Computed values

dissociation step *Rh(CH2CHCH2)2 → *Rh(CH2CHCH2) + *CH2CHCH2 on the (111) facet of Rh; rev-vdW-DF2 (remark: this method missed its lab check); activation energy (Ea) relative to the adsorbed reactant state: 0.36 eV
reaction Hdmpd* → dmpd* + H* on Ru(10-15), Hdmpd: 2,4-dimethyl-1,3-pentadiene, dmpd: 2,4-dimethylpentadienyl; optB88-vdW//rev-vdW-DF2 (remark: the same calculation in rev-vdW-DF2 missed its lab check); activation energy (Ea) relative to the adsorbed reactant state: 0.29 eV; ETS relative to the gas-phase reactant: -2.88 eV
loss of one H atom from adsorbed Ir(CH2CHCH2)(CO)3 to the Al/Ir-terminated IrAl(110) surface, leaving Ir(CH2CHCH)(CO)3* and H*; r2SCAN+rVV10//rev-vdW-DF2 (remark: the same calculation in rev-vdW-DF2 missed its lab check); activation energy (Ea) relative to the adsorbed reactant state: 0.68 eV; ETS relative to the gas-phase reactant: -3.38 eV
loss of one F atom from adsorbed SiH2F to the Ni/Si-terminated NiSi(111) surface, leaving SiH2* and F*; rev-vdW-DF2 (remark: this method missed its lab check); activation energy (Ea) relative to the adsorbed reactant state: 0.56 eV